When a (010) slab of O5 Sc2 Sr2 (space group C2/m) (8.2 Å thick layer) is calculated with GGA-PBEsol, the IP is 4.28 eV.